DFT results

At the r²SCAN level, Ca3SnSe4 (space group No. 123) shows a density of 4.34 g/cm³, an energy above competing phases of 21 meV/atom and a cohesive energy of 4.29 eV/atom.
At the r²SCAN+rVV10 level, B1 YTe shows a density of 6.22 g/cm³, an energy above competing phases of 35 meV/atom, a cohesive energy of 4.97 eV/atom and a states at Fermi level of 0.56 per eV per atom.
According to r²SCAN, Li3Nd3Te2O12 (space group Ia-3d) has a density of 6.00 g/cm³ and an energy above competing phases of -44 meV/atom.
At the r²SCAN level, CsPbIBr2 (space group No. 62) shows a density of 5.02 g/cm³, an energy above competing phases of 13 meV/atom and a cohesive energy of 2.87 eV/atom.
At the r²SCAN level, Sc2TiRh5B2 (space group P4/mbm) shows a density of 8.36 g/cm³, an energy above competing phases of -22 meV/atom, a cohesive energy of 6.17 eV/atom and a states at Fermi level of 0.21 per eV per atom.
At the r²SCAN+rVV10 level, Ga4Se3S (space group No. 8) shows a density of 4.78 g/cm³, an energy above competing phases of 4 meV/atom and a cohesive energy of 3.61 eV/atom.
According to r²SCAN, CrNi9Ge2 (space group No. 123) has a density of 9.15 g/cm³, an energy above competing phases of 17 meV/atom, a cohesive energy of 4.55 eV/atom and a states at Fermi level of 0.64 per eV per atom.
According to r²SCAN, MgIn2SnN4 (space group No. 82) has a density of 6.04 g/cm³, an energy above competing phases of 18 meV/atom and a cohesive energy of 3.89 eV/atom.
According to r²SCAN+D4, LuAlO3 perovskite has a density of 8.43 g/cm³ and an energy above competing phases of -1 meV/atom. As measured, it has a density of 8.4 g/cm³ (298 K, Ce-activated).
According to r²SCAN, Co2MnIn (space group No. 225) has a density of 8.67 g/cm³, an energy above competing phases of 141 meV/atom, a cohesive energy of 3.74 eV/atom and a states at Fermi level of 0.41 per eV per atom.
At the LDA level, ThAl2 (space group P6/mmm) shows a density of 7.08 g/cm³, an energy above competing phases of -38 meV/atom and a states at Fermi level of 0.20 per eV per atom. Experiment gives it a density of 6.84 g/cm³ (AlB2 type, powder, experimental density).
According to r²SCAN, Pb24O47F (space group No. 6) (NM calculation) has a density of 9.85 g/cm³, a cohesive energy of 3.74 eV/atom and a states at Fermi level of 0.026 per eV per atom.
According to r²SCAN+rVV10, Pr2SeS2 (space group No. 164) has a density of 5.19 g/cm³ and an energy above competing phases of 48 meV/atom.
At the r²SCAN+rVV10 level, AgIn2AlAs2Te2 (space group No. 115) shows a density of 5.49 g/cm³, an energy above competing phases of 32 meV/atom and a cohesive energy of 3.29 eV/atom.
According to r²SCAN, AcGaO3 (space group Pm-3m) has a density of 9.31 g/cm³, an energy above competing phases of -42 meV/atom and a cohesive energy of 5.91 eV/atom.
According to GGA-PBEsol, Ga8Sn (space group No. 139) has a density of 6.62 g/cm³, an energy above competing phases of 35 meV/atom and a states at Fermi level of 0.41 per eV per atom.
According to r²SCAN, Ba3Sn2O7 (space group I4/mmm) has a density of 6.81 g/cm³, an energy above competing phases of -1 meV/atom and a cohesive energy of 5.23 eV/atom.
According to r²SCAN, Ta4W2Mo3 (space group No. 139) has a density of 15.35 g/cm³, an energy above competing phases of -3 meV/atom, a cohesive energy of 7.36 eV/atom and a states at Fermi level of 0.56 per eV per atom.
According to r²SCAN+rVV10, AgReO4 (space group No. 88) has a density of 7.36 g/cm³, an energy above competing phases of -151 meV/atom and a cohesive energy of 5.19 eV/atom. As measured, it has a density of 7.05 g/cm³ (298 K).
According to r²SCAN, Y3Ir7B2 (space group No. 166) has a density of 14.41 g/cm³, an energy above competing phases of 32 meV/atom, a cohesive energy of 7.02 eV/atom and a states at Fermi level of 0.85 per eV per atom.
According to r²SCAN, Fe (space group No. 229) (NM calculation) has a density of 9.14 g/cm³, a cohesive energy of 3.61 eV/atom and a states at Fermi level of 2.646 per eV per atom. Measurements on Fe (bc cubic, Im-3m) find a density of 7.86 g/cm³ (293 K). Measurements on Fe (bcc, Im-3m) find a cohesive energy of 4.2 eV per atom.
At the r²SCAN level, Zr3FeN (space group Cmcm) shows a density of 6.96 g/cm³, an energy above competing phases of 48 meV/atom, a cohesive energy of 6.14 eV/atom and a states at Fermi level of 0.69 per eV per atom.
According to r²SCAN, Mg8CoAl15O32 (space group No. 166) has a density of 3.68 g/cm³, an energy above competing phases of 0 meV/atom and a cohesive energy of 6.08 eV/atom.
According to GGA-PBEsol, MoZn7 (space group No. 225) has a density of 8.16 g/cm³, an energy above competing phases of 13 meV/atom and a states at Fermi level of 0.31 per eV per atom.
According to r²SCAN, CaCuGe3 (space group No. 10) has a density of 5.55 g/cm³, an energy above competing phases of 61 meV/atom, a cohesive energy of 3.84 eV/atom and a states at Fermi level of 0.27 per eV per atom.
According to r²SCAN, B2 YIn (space group No. 221) has a density of 6.39 g/cm³, an energy above competing phases of 17 meV/atom, a cohesive energy of 3.86 eV/atom and a states at Fermi level of 0.46 per eV per atom.
According to r²SCAN, chalcopyrite BeSiAs2 (space group No. 122) has a density of 4.10 g/cm³ and an energy above competing phases of -118 meV/atom.
At the r²SCAN level, Zr5N4 (space group I4/m) shows a density of 7.02 g/cm³, an energy above competing phases of 5 meV/atom, a cohesive energy of 7.05 eV/atom and a states at Fermi level of 0.52 per eV per atom.
At the r²SCAN+rVV10 level, chalcopyrite LiGaTe2 (space group No. 122) shows a density of 4.67 g/cm³, an energy above competing phases of -20 meV/atom and a cohesive energy of 3.13 eV/atom.
At the r²SCAN+rVV10 level, cadmium thiogallate (CdGa2S4) shows a density of 4.03 g/cm³, an energy above competing phases of -30 meV/atom and a cohesive energy of 3.66 eV/atom. Experimentally, it has a density of 4.03 g/cm³ (defect chalcopyrite).
According to r²SCAN+rVV10, LaMnSbO (space group No. 129) has a density of 6.47 g/cm³, an energy above competing phases of -103 meV/atom and a cohesive energy of 5.38 eV/atom.
At the r²SCAN level, breithauptite (NiSb) (space group No. 194) shows a density of 8.74 g/cm³, an energy above competing phases of -75 meV/atom, a cohesive energy of 3.83 eV/atom and a states at Fermi level of 0.43 per eV per atom. Experimentally, it has a density of 8.74 g/cm³ (breithauptite, X-ray density).